Calculated properties

r²SCAN predicts that trigonal Cd$_6$Ca$_2$BaP$_6$ (P$\bar{3}$1m, #162) has a ratio of the r2SCAN band gap to the average electron effective mass of 8.1 eV/mₑ.
r²SCAN gives trigonal Zn$_6$BaK$_4$P$_6$ (P312, #149) a ratio of the r2SCAN band gap to the average electron effective mass of 2 eV/mₑ.